Computed values

In3GaAl2P6 (Pmm2) was studied in DFT (LDA), where its formation energy equals -0.4 eV per atom.

Within DFT-PBEsol, In2GaAuO6 (P-1) is found to have a formation energy of -1.3 eV per atom.

Cd2Si2AsSb3 (C2) was studied in DFT-PBEsol, where its formation energy equals 0.1 eV per atom.

Within vdW-DF2, Mg3Hf2ZrPd6 (Immm) is found to have a formation energy of -0.7 eV per atom.